DFT results

compound; space group; system; theory; result
AsIn3PSb; Imm2; -; HSE06; computed energy band gap 0.43 eV
CoFeNi; Pmm2; superlattice, 1/1 stacking; r2SCAN; volume per atom 11.1 Å3/atom
Cd2SeTe; P3m1; -; PET-OMat-S (machine-learned potential); volume per atom 33.1 Å3/atom
ordered BTa0.5Nb0.5O4; I-4m2; superlattice, 1/1 stacking; SevenNet-0 (machine-learned potential); "GH 138.9 GPa; VRH-averaged elastic modulus E 350.8 GPa; highest Γ-point phonon frequency of the simulation cell 935.8 cm⁻¹; Poisson's ratio (Voigt–Reuss–Hill average) 0.263; polycrystalline longitudinal sound velocity 8.214 km/s; speed of sound (shear waves, polycrystal) 4.657 km/s"